Simulation summary

intermetallic Sr2PtGa (R3m, No. 160)
functional: r²SCAN+rVV10
Vzz(Pt): 26.0 ×10²¹ V/m²
asymmetry parameter of the electric field gradient at Pt: 0.00